DFT results

formula, case, theory, remark, change in specific resistance relative to the clean grain boundary [fΩ m²], specific resistance [fΩ m²], electron reflection coefficient R (mean) [%], Landauer conductance per unit cross-sectional area [×10¹⁵ S/m²]
Si at the Σ19 (331)[1-10] symmetric tilt grain boundary in fcc Cu, "substituting for Cu, 0.9 solute atoms per nm²", r2SCAN + Landauer transport, this method missed its lab check on pure metals' clean boundaries; may not be converged, 0.005, 0.260, 23.1, 0.8892
Ni solute at the fcc Rh Σ3 (112)[1-10] STGB, "Rh-site substitution, solute areal density 2.83 nm⁻²", PBEsol + Landauer transport, the same calculation in r2SCAN missed its lab check on pure metals' clean boundaries; the functionals differ widely on the added resistance; what a magnetic solute adds depends strongly on the functional; the functionals differ on the solute's moment; may not be converged; its magnetic state is unsure, 0.026, 0.411, 48.6, 1.182
Σ3 (112)[1-10] symmetric tilt grain boundary in fluorite CoSi2 with Mn at the Si site, solute coverage of 0.96 nm⁻², r2SCAN + Landauer transport, this method missed its lab check on pure metals' clean boundaries; what a magnetic solute adds depends strongly on the functional; may not be converged, 0.090, 1.80, 59.4, 0.3297
interstitially N-doped (011) twin boundary in MnP-type NiSi, solute coverage of 1.51 nm⁻², LAK + Landauer transport, the same calculation in r2SCAN missed its lab check on pure metals' clean boundaries; may not be converged, 0.51, 2.39, 57.2, 0.2390